First-principles data

At the DFT (PBEsol) level, Ti$_{2}$Pd$_{3}$Pt$_{3}$ [P6$_{3}$/mmc] shows a resistivity of a square wire of width 8 nm at room temperature of 36.6 μΩ-cm.
According to DFT (PBEsol), CaY [R-3m] has a resistivity of a square wire of width 8 nm at room temperature of 95.7 μΩ-cm.
At the DFT (PBEsol) level, H-phase Ti$_{2}$AlN shows a resistivity of a square wire of width 8 nm at room temperature of 30.1 μΩ-cm.
According to DFT (PBEsol), Nb$_{3}$GaC$_{2}$ [P6$_{3}$/mmc] has a resistivity of a square wire of width 8 nm at room temperature of 60.9 μΩ-cm.
According to DFT (PBEsol), Zr$_{3}$TlO [Cmcm] has a resistivity of a square wire of width 8 nm at room temperature of 40.1 μΩ-cm.
According to DFT (PBEsol), CaCu$_{4}$P$_{2}$ [P4$_{2}$/mnm] has a resistivity of a square wire of width 8 nm at room temperature of 20.5 μΩ-cm.
At the DFT (PBEsol) level, Zr$_{2}$MoIn [P4/mmm] shows a resistivity of a square wire of width 8 nm at room temperature of 42.0 μΩ-cm.
According to DFT (PBEsol), Zr5CSb3 [P63/mcm] has a resistivity of a square wire of width 8 nm at room temperature of 85.2 μΩ-cm.
At the DFT (PBEsol) level, D019 Ti$_{3}$Al shows a resistivity of a square wire of width 8 nm at room temperature of 43.1 μΩ-cm.
At the DFT (PBEsol) level, Pd$_{5}$ZnP [P4/mmm] shows a resistivity of a square wire of width 8 nm at room temperature of 22.5 μΩ-cm.
According to DFT (PBEsol), Ta$_{3}$SiC [Cmcm] has a resistivity of a square wire of width 8 nm at room temperature of 31.1 μΩ-cm.
According to DFT (PBEsol), 211 MAX phase Nb$_{2}$AlC has a resistivity of a square wire of width 8 nm at room temperature of 21.1 μΩ-cm.